Formula; Symmetry; Method; Incompressibility [GPa]
AlNSc2; P63/mmc, #194; HSEsol; 120